diamond cubic silicon, substitutional B atom complexed with a vacancy, charge -1, spin 1, about C3v symmetry, nucleus: Si with 4 Si at 2.36 to 2.37 Å, 2.37 Å from the atom with the most spin, mean of 6 alike / HSE06 hybrid DFT / integrated spin magnetization in the atom's Voronoi volume 0.047 electrons / PAW-sphere s spin population of the atom 0.003 electrons / PAW-sphere p spin population of the atom 0.011 electrons / d contribution to the site's PAW-sphere spin magnetisation 0.003 electrons
pristine W(110), reaction Hf(NMe2)4 → C8H23HfN4* + H* (by C-H scission; Hf(NMe2)4 = tetrakis(dimethylamido)hafnium) at a full inhibitor layer of butanal (bound by butanal → C4H7O* + ½ H2; 4.0 per nm²), 1.48 nm² periodic slab, gas held at 10 Pa / transition-state theory on optB88-vdW//r2SCAN+rVV10 (remark: not checked against measurements; an unconfirmed saddle; with estimated vibrations) / Arrhenius activation energy referenced to the adsorbed state at 250 °C 1.26 eV / base-10 logarithm of the unimolecular rate constant from the adsorbed state in s⁻¹ at 250 °C -3.6 / log10 of the reactive sticking probability at 250 °C -15.1
amorphous SiO2 with 4.1×10¹⁴ OH/cm², reaction O-H* + Zr(NMe2)4 → O-Zr(NMe2)3* + HNMe2 (with further changes of bonds; Zr(NMe2)4 = tetrakis(dimethylamido)zirconium), 1.45 nm² periodic slab, gas held at 10 Pa / transition-state theory on rev-vdW-DF2//r2SCAN+rVV10 (remark: this method missed its lab check on sticking probabilities; an upper limit; no saddle was found; one patch of a glass that a learned potential made; the slab has a lower form) / log10 of the reactive sticking probability at 250 °C 0.0
monoclinic (P21/c) ZrO2 with La on 6.25% of the cation sites and compensating vacancies on 1.56% of the O sites, clamped to the polar phase's (111) plane at 0% biaxial strain, in its own lowest orientation, one quasi-random Zr30La2O63 cell / r2SCAN meta-GGA (remark: not checked against measurements) / shortest lattice parameter of the pseudocubic cell 4.984 Å / second-longest pseudocubic lattice parameter 5.134 Å / pseudocubic long-axis length 5.329 Å
substitutional Co on Cu sites at the (112)[1-10] symmetric tilt grain boundary of θ-phase CuAl2, 1 solute atom per 0.83 nm² / r2SCAN meta-GGA (remark: not checked against measurements; the fracture surfaces are metastable) / ΔW_sep per solute atom (Rice-Wang), as-cleaved solute site, negative for embrittlement 0.81 eV / change in work of separation per unit area (solute left in its as-cleaved position) 0.16 J m-2 / energy to transfer the solute from a substitutional site in bulk CuAl2 to the free-surface site where cleavage leaves it 0.27 eV
H at an interstitial site in amorphous In-Zn oxide (In:Zn = 1:3 at. ratio), sample #2, 153 atoms / r2SCAN meta-GGA (remark: a learned potential made the glass; the activation energy is too high, to judge by measurements) / long-range migration barrier from the lowest-energy site, charge state +1 1.49 eV
I2 on Si-terminated hexagonal MoSi2(10-11) / rev-vdW-DF2 (remark: this method missed its lab check; some starts fell apart, so it may be short-lived) / adsorption energy E_ads (negative = bound) -0.98 eV / ΔEf [HI(g)/H2(g) reference] -0.96 eV
the gas-phase reaction TaCl4(OiPr) → TaCl4 + OiPr / a collision-limit estimate on r2SCAN-D4//PBE0-D3(BJ) (remark: not checked against measurements) / upper limit of log10 k∞ (k∞ in s⁻¹) at 200 °C -23.8 / upper limit of log10 k∞ (k∞ in s⁻¹) at 300 °C -16.2 / upper limit of log10 k∞ (k∞ in s⁻¹) at 400 °C -10.9
wurtzite AlN with Be on 8.33% of the cation sites and Si on 8.33% of the cation sites, stress-free, one quasi-random Al40Be4Si4N48 cell / r2SCAN+rVV10 / effective CN of N 3.9 / d_mean(N), bond length 1.863 Å
β-Ga2O3 (C2/m) with Ta on 8.33% of the Ga sites (3.2×10²¹ cm⁻³), periodic array of neutral dopants, site beside 6 O, at the undoped r2SCAN lattice, no spin-orbit coupling / LAK on r2SCAN geometries (remark: not checked against measurements; dopant states pin the Fermi level, so the carrier count is an estimate) / Fermi level relative to the conduction band minimum 1.522 eV
the gas-phase reaction GaCl3(OMe2) → GaCl3 + Me2O / a collision-limit estimate on r2SCAN-D4//PBE0-D3(BJ) (remark: not checked against measurements) / upper limit of log10 k∞ (k∞ in s⁻¹) at 200 °C 6.7 / upper limit of log10 k∞ (k∞ in s⁻¹) at 300 °C 8.6 / upper limit of log10 k∞ (k∞ in s⁻¹) at 400 °C 10.0
yttrium monosilicide (YSi) in Cmcm, No. 63, interstitial Si / RPBE + dilute-defect thermodynamics (remark: not checked against measurements) / low-temperature effective formation energy at exact stoichiometry 2.97 eV
cobalt disilicide (CoSi2) in Fm-3m, No. 225, Cr-on-Co substitution / RPBE (remark: it's magnetic in only some functionals) / on-site magnetic moment of the Cr point defect, component along the net moment of the supercell 1.51 μB
gaseous Mo(iPr)Cl5⁺, doublet, rearranged, cation of: pentachloro(isopropyl)molybdenum / ωB97X-D3(BJ) / ZPE 2.794 eV
gas-phase dissociative electron attachment e⁻ + SeCl(OMe) → SeCl⁻ + OCH3 / CCSD(T)//ωB97X-D3(BJ) (remark: not checked against measurements) / thermochemical threshold Eth(0 K) -0.04 eV
In-Ga-Zn oxide (amorphous, 4:2:3 metal atomic ratio), Zn atom (neighbours O at 1.90, 1.97, 2.00 and 2.06 Å; nearest metal Zn at 3.18 Å; 2.22 Å from the defect) at interstitial H (charge +1; as a hydroxyl; nearest metals Zn at 2.2 Å, Zn at 2.6 Å, In at 2.6 Å, In at 2.7 Å and In at 2.8 Å) / LAK ΔSCF on r2SCAN geometries (remark: not checked against measurements; a learned potential made the glass; without the cell's charged background, about 0.2 eV higher per unit of positive charge) / Zn 2p core-level shift (CLS) from the mean Zn binding energy in the pristine film 0.01 eV
Pt vacancy on Al-terminated fluorite PtAl2(111), ideal bulk truncation, energetically most favorable termination / PBEsol + transition-state theory with r2SCAN vibrations (remark: the same calculation in r2SCAN missed its lab check on pure metals' adatoms) / log10 of the defect diffusion coefficient in cm²/s at 300 °C -19.8 / log10(δD_s / cm³ s⁻¹) at 100 °C, stoichiometric crystal -55.8 / log10(δD_s / cm³ s⁻¹) at 300 °C, stoichiometric crystal -39.2 / log10(δD_s / cm³ s⁻¹) at 400 °C, stoichiometric crystal -34.5
elementary step NH2N* + * → NH2* + N* on Mo(111) / RPBE//rev-vdW-DF2 / intrinsic activation energy of the surface step, from the adsorbed reactant 0.24 eV
non-crystalline In-Zn oxide of metal composition In:Zn = 1:1, O atom (bonded to 3 In and 1 Zn; 3.35 Å from the defect) at interstitial H (charge +1; as a hydroxyl; nearest metals In at 2.5 Å, In at 2.6 Å, In at 2.9 Å, In at 3.2 Å and Zn at 3.2 Å) / r2SCAN meta-GGA (remark: not checked against measurements; a learned potential made the glass; includes a lasting rearrangement of the glass; without the cell's charged background, about 0.2 eV higher per unit of positive charge; with the core hole its sign may differ) / initial-state O 1s core-level shift (CLS) from the mean O binding energy in the defect-free film 0.21 eV / initial-state ΔBE(O 1s) vs. the same atom without the defect -0.03 eV
In-Ga-Zn oxide (amorphous, 2:1:1 metal atomic ratio), In atom (bonded to 5 O; to 4 O without the defect; 3.53 Å from the defect) at an O vacancy holding one H (charge +1; as H on metal; the missing O was bonded to 3 In and 1 Zn; nearest metals Zn at 1.9 Å, In at 2.2 Å, In at 2.4 Å, In at 2.6 Å and In at 3.5 Å) / LAK on r2SCAN geometries (remark: such values missed their lab check, which had only other elements; a learned potential made the glass) / quadrupole coupling constant C_Q of ¹¹⁵In 259 MHz
exchange reaction MoCl5(g) + SiH2I2(g) → MoCl4I(g) + SiH2ClI(g) / ωB97M-V//ωB97X-D3(BJ) (remark: not checked against measurements) / doublet TS enthalpy relative to isolated reactants (T = 298 K) 61.6 kJ/mol
ZB gallium arsenide, H interstitial, charge state -1 / HSE06 hybrid DFT (remark: from a small supercell, whose images affect the defect strongly) / distance between H and its nearest Ga neighbour 1.68 Å / H–Ga stretching force constant for the nearest Ga atom 6.1 eV/Å² / 2nd to 4th shortest H–Ga interatomic distance 2.47 Å / k_stretch(H–Ga) for the 2nd–4th closest Ga atoms to H -0.6 eV/Å² / distance between H and its 3 nearest As neighbours 2.88 Å / H–As bond-stretching force constant (3 nearest As neighbours) 0.6 eV/Å²
InGaZnO4 quenched into the amorphous state at 270 K ps⁻¹, O atom (bonded to 2 In and 2 Zn; 2.72 Å from the defect) at an O vacancy holding one H (charge +1; as H on metal; the missing O was bonded to 1 In and 2 Zn; nearest metals Zn at 1.8 Å, In at 2.2 Å, Zn at 2.3 Å, In at 2.8 Å and Ga at 3.1 Å) / LAK on r2SCAN geometries (remark: such values missed their lab check; a learned potential made the glass; includes a lasting rearrangement of the glass; the sign means little, as η is near 1) / ¹⁷O C_Q -2.21 MHz
amorphous Si3N4 surface with 4.3 NH2 nm⁻² and 4.3 NH nm⁻², reaction NH2* + OctSH → C8H17S* + NH3 (OctSH = 1-octanethiol), 2.33 nm² periodic slab, gas held at 10 Pa / transition-state theory on ωB97M-V//r2SCAN+rVV10 (remark: r2SCAN+rVV10 missed its lab check on sticking probabilities; its edge-sharing tetrahedra may be unusually reactive; one patch of a glass that a learned potential made; the slab has a lower form) / Arrhenius activation energy referenced to the adsorbed state at 250 °C 1.20 eV / base-10 logarithm of the unimolecular rate constant from the adsorbed state in s⁻¹ at 250 °C 0.3 / log10 of the backward rate constant (s⁻¹) at 250 °C 0.6 / log10 of the reactive sticking probability at 250 °C -9.5
diamond-cubic Ge in Fd-3m, As on Ge's site next to interstitial F, at the measured lattice, charge 0, atom: Ge with 1 F at 2.02 Å, 3 Ge at 2.45 Å and 1 As at 2.67 Å, 2.0 Å from the defect / r2SCAN ΔSCF (remark: such values missed their lab check; one k-point can split like atoms by about 0.3 eV) / Ge 2p core-level binding energy shift from the defect-free crystal 0.26 eV / initial-state contribution to the Ge 2p core-level shift relative to the perfect crystal 0.10 eV / final-state relaxation contribution to the Ge 2p BE shift from the perfect-lattice value 0.16 eV
platinum silicide (PtSi) in Pnma, No. 62, H interstitial / RPBE (remark: not checked against measurements; the crystal distorts easily, so it may depend on the cell; may depend on the cell's size) / formation energy above that of the most favorable H site, at the Pt-rich extreme where the formation energy of a native defect falls to zero 1.12 eV / formation energy above that of the most favorable H site, at the Si-rich extreme where the formation energy of a native defect falls to zero 0.85 eV / formation energy relative to the most stable H site, at the midpoint of the chemical potential range 0.83 eV
pristine Ru(0001), reaction Ru(tmm)(CO)3 → C7H5O3Ru* + H* (by C-H scission; Ru(tmm)(CO)3 = tricarbonyl(trimethylenemethane)ruthenium) at a full inhibitor layer of bis(dimethylamino)dimethylsilane (bound by SiMe2(NMe2)2 → SiC6H17N2* + ½ H2; 1.9 per nm²), 1.57 nm² periodic slab, gas held at 10 Pa / transition-state theory on optB88-vdW//r2SCAN+rVV10 (remark: not checked against measurements; an unconfirmed saddle; assumes that the H is carried off; the inhibitors move aside, over an unknown barrier; with estimated vibrations) / log10 of the net turnover frequency in s⁻¹ at 150 °C, neglecting competing reactions -7.7 / log10 of the net turnover frequency in s⁻¹ at 250 °C, neglecting competing reactions -6.4 / log10 of the net turnover frequency in s⁻¹ at 350 °C, neglecting competing reactions -5.6
amorphous TiO2 with 4.1×10¹⁴ OH/cm², HfCl4 adsorbed on a full inhibitor layer of acetic acid (bound by AcOH + OH* → C2H3O2* + H2O; 4.1 per nm²), less one molecule per cell,, 1.46 nm² periodic slab, gas held at 10 Pa / transition-state theory on ωB97M-V//r2SCAN+rVV10 (remark: not checked against measurements; one patch of a glass that a learned potential made; with estimated vibrations) / log10 θeq of the intact molecule at 250 °C, neglecting reactions -1.2
unsupported 6-cation-layer (001) slab cleaved from ferroelectric o-ZrO2 (Pca21), polar axis: c, cell: 1x2 (53 Å²), adsorbates: OH⁻ (positive face) and H⁺ (negative face), pairs per cell: 3 / r2SCAN+rVV10 (remark: not checked against measurements) / bond length averaged over cation layer 1 counting inward from the face toward which the polarization points 2.108 Å / bond length averaged over cation layer 2 counting inward from the face toward which the polarization points 2.148 Å / bond length averaged over cation layer 3 counting inward from the face toward which the polarization points 2.147 Å / bond length averaged over cation layer 4 counting inward from the face toward which the polarization points 2.148 Å / bond length averaged over cation layer 5 counting inward from the face toward which the polarization points 2.145 Å / bond length averaged over cation layer 6 counting inward from the face toward which the polarization points 2.110 Å
(benzene)(1,3-cyclohexadiene)ruthenium adsorbed on amorphous Si2N2O with 1.7 NH2, 3.4 OH and 3.4 NH per nm², molecularly adsorbed at 0.85 per nm² / rev-vdW-DF2//r2SCAN+rVV10 (remark: not checked against measurements; one small patch, and a learned potential made the glass; the surface is metastable, as it has a lower form) / adsorption energy (negative if bound) -0.78 eV
AlN in P63mc, In on Al's site at the threading edge (a-type) dislocation, Burgers vector 1/3⟨11-20⟩, line along [0001], glide plane (1-100), core structure: 4 ring, one defect per 10.0 Å of line / dielectric-dependent r2SCAN hybrid on r2SCAN geometries (remark: the same calculation in r2SCAN missed its lab check in Si; the clean core has a lower form, which was corrected for) / dislocation binding energy of the defect with charge 0, positive if attractive 1.93 eV
Mo2As3 in C2/m, No. 12, r²SCAN geometry, b < c < a setting / LAK + Boltzmann transport with a constant mean free path (remark: the same calculation in r2SCAN missed its lab check; a component's sign depends on the scattering that is assumed; so anisotropic that a polycrystal's value can lie far from the mean) / 295 K ordinary Hall coeff. (low field, avg. over directions, − for electrons, + for holes) 6.32 ×10⁻¹⁰ m³/C